First-principles data

TlTh2(PO4)3 (space group C2/c); r2SCAN; calculated minimum vertical band gap in the presence of SOC: 4.94 eV
Mn3Cr3Sn2O16 (space group Cm); r²SCAN+U; average net Bader charge per Mn atom: 2.00 e; average net Bader charge per Cr atom: 2.07 e; average net Bader charge per Sn atom: 2.60 e; average net Bader charge per O atom: -1.09 e
LaMgAg2 (space group Fm-3m); r2SCAN; volume-normalised absorption cross-section of a small spherical particle in water over 400–700 nm: 29 μm²/μm³; volume-normalised absorption cross-section of a small spherical particle in water over 700–1350 nm: 6.7 μm²/μm³
MgNiGeO4 (space group Imma); r²SCAN+U; C44: 109 GPa; C55: 113 GPa; C66: 85.3 GPa
BaPdF5 (space group P-1); HSE06; calculated E_gap: 2.4 eV
Mg3(BO3)(OH)3 (space group P63/m); GW (G₀W₀@r²SCAN); calculated lowest direct bandgap: 7.09 eV; Z_VBM: 0.81; Z_CBM: 0.87
UOs4P12 (space group Im-3); r2SCAN; E_F-referenced center of mass of the occupied P 3p partial DOS: -4.35 eV
SrNi4P2 (space group Cmmm); r2SCAN; energy width ΔE of the hyperbolic window: 0.00 eV; avg. Im ε_inter for λ from 800 to 2500 nm: 26
CoNi (space group Pmmn); r2SCAN; smallest nickel–nickel separation d_min: 2.44 angstrom; Co–Ni nearest-neighbor distance: 2.45 angstrom
ordered Ga0.6Al0.4 (space group Fdd2); r2SCAN; L* (CIELAB colour): 96; a*: 0.00; CIELAB b*: 0.00; C* (CIELAB color): 0.00
YAg5Cl8 (space group I-4); r2SCAN; E_f: -1.2 eV atom⁻¹
ordered Ba0.5Sr0.5Sn3 (space group R-3m); r2SCAN; electric field gradient (EFG) V_zz at barium nuclei: 2.55 ×10²¹ V/m²; electric field gradient asymmetry η at the barium nucleus: 0.00; magnitude of the Ba quadrupole coupling constant: 14.6 MHz; frequency of the uppermost Ba NQR line: 7.29 MHz; electric field gradient (EFG) V_zz at strontium nuclei: -0.93 ×10²¹ V/m²; electric field gradient asymmetry η at the strontium nucleus: 0.00
Li2VO2F2 (space group Cm); r²SCAN+U; convex hull distance ΔE_hull: 31 meV atom⁻¹; density ρ: 3.25 g/cc
GeCl4 (space group P21/c); r²SCAN+rVV10; electric field gradient (EFG) V_zz at germanium nuclei: -0.21 ×10²¹ V/m²; electric field gradient asymmetry η at the germanium nucleus: 0.98; magnitude of the Ge quadrupole coupling constant: 1.02 MHz; frequency of the uppermost Ge NQR line: 0.156 MHz
Cs3La2ScSe6 (space group C2/m); r²SCAN+rVV10; energy separation between the two highest valence bands: 0.00 eV
MnSn2 (space group I4/mcm); r2SCAN; C11: 117 GPa; C12: 31.9 GPa; C13: 24.6 GPa; C33: 108 GPa; C44: 36.6 GPa; C66: 44.7 GPa
Yb3Ni13B2 (space group P6/mmm); r2SCAN; volume per atom: 12 Å³/atom
Nb3Mo4 (space group R-3); r2SCAN; ε_2^inter(0.5 eV): 39; ε_2^inter(0.75 eV): 34; ε_2^inter(1 eV): 30; ε_2^inter(1.25 eV): 32; ε_2^inter(1.5 eV): 32; ε_2^inter(2 eV): 21
LaRhIr (space group Imma); r2SCAN; partial DOS of La 5d states at E_F per eV and La atom: 0.19; partial DOS of La 4f states at E_F per eV and La atom: 0.031; partial DOS of Rh 4d states at E_F per eV and Rh atom: 0.37; partial DOS of Ir 5d states at E_F per eV and Ir atom: 0.53
Dy5Ge3B (space group P63/mcm); r2SCAN; electric field gradient (EFG) V_zz at germanium nuclei: 8.60 ×10²¹ V/m²; electric field gradient asymmetry η at the germanium nucleus: 0.28; magnitude of the Ge quadrupole coupling constant: 40.8 MHz; frequency of the uppermost Ge NQR line: 6.75 MHz; electric field gradient (EFG) V_zz at boron nuclei: 0.59 ×10²¹ V/m²; electric field gradient asymmetry η at the boron nucleus: 0.00
PdPt2Bi4 (space group C2/m); r²SCAN+rVV10; density of states at the Fermi level with spin-orbit coupling: 0.44 per eV per atom
BiGa2Al(BO3)4 (space group C2); r2SCAN; electric field gradient (EFG) V_zz at bismuth nuclei: -13.3 ×10²¹ V/m²; electric field gradient asymmetry η at the bismuth nucleus: 0.25; magnitude of the Bi quadrupole coupling constant: 135 MHz; frequency of the uppermost Bi NQR line: 22.5 MHz; electric field gradient (EFG) V_zz at gallium nuclei: -1.40 ×10²¹ V/m²; electric field gradient asymmetry η at the gallium nucleus: 0.66
CsCuUTe3 (space group Cmcm); r²SCAN+rVV10; bulk elastic modulus: 26 GPa
Rb2MgMnH6 (space group P-3m1); r2SCAN; electron effective mass: 2.90 mₑ